Computed values

According to GGA-PBEsol, Mo2Nb2CN3 (Pmm2) (on the lattice of Ta2Nb2CN3) has a dimensionless electron–phonon coupling λel-ph of 0.226 and a 300 K electron mean free path of 10.73 nm.
At the MACE-MPA-0 (machine-learned potential) level, CuAg3Ge2S4Te2 (P1) shows a bulk modulus K of 45 GPa.
According to RPA@r2SCAN, NbGa (Cmmm) has a heat of formation of -0.31 eV per atom.
According to r²SCAN, LaAuGa2 (R-3m) (+3% biaxial strain in the (0001) plane, other dimensions held) has a lowest Γ-point phonon frequency excluding acoustic modes (imaginary reported as negative) of 62.58 cm⁻¹.
According to LAK, MgScHf (I4mm) has a heat of formation of -0.01 eV per atom.
According to r²SCAN, ordered Cs1.5Rb0.5CuP (Pm) (-3.6% biaxial strain in the (100) plane) has a unit-cell edge length a of 6.609 Å, a b lattice parameter of 6.018 Å, a lattice parameter c of 6.752 Å, a crystal density of 4.424 g/cm³, an average nearest-neighbor distance ⟨dNN⟩ of 2.899 Å and a minimum distance from Rb to its nearest neighbors of 3.504 Å.
At the rev-vdW-DF2 level, Hf2GaSb3 (P-4m2) shows a heat of formation of -0.47 eV per atom.
At the PET-OMAD-S (machine-learned potential) level, BeCdSn2P4 (I-4) shows a cell volume per atom of 22.1 Å^3/atom.
At the GGA-PBEsol level, MgTi2B6 (P6/mmm) shows an elastic stiffness constant C33 of 418.1 GPa, an elastic stiffness constant C44 of 197.9 GPa, a Poisson's ratio (Hill) of 0.130, a vL (polycrystal) of 11.46 km/s, a S-wave velocity of the polycrystalline material of 7.474 km/s and a Debye temperature from elastic wave velocities of 1188 K.
At the GGA-PBEsol level, Ti2RhPtAl2 (P-6m2) shows an electronic DOS in a window of about ±0.2 eV centered on the Fermi energy of 0.564 states/eV per atom.
At the HSE level, Sr2SbBr (I4_1/amd) shows a cell volume per atom of 36.8 Å^3/atom.
According to GGA-PBEsol, In4As2NP (Cm) (+2% uniaxial strain along [001]) has a cell volume per atom of 24.0 Å^3/atom.